Computed values

CsCoO2 in Cmcm by r²SCAN+rVV10 => net spin moment 0.00 μ_B/atom